Calculated properties

r2SCAN+rVV10 run on Hf7WN8 [Fm-3m, no. 225], (100) facet finished: surface energy = 1.9 J/m²
DFT-r2SCAN run on metaarsenious acid [Pna21, no. 33] finished: electronic permittivity behind the polarons = 2.74
r2SCAN, against HSE06's band edges run on ordered Ga0.5Al1.5O3 [P-1, no. 2], interstitial K finished: defect's donor level, below the conduction-band bottom = 1.12 eV, defect's deepest level, from the nearer band edge = 1.12 eV
DFT-r2SCAN run on Gd8Al7SiO24 [P-1, no. 2] finished: bulk modulus = 202 GPa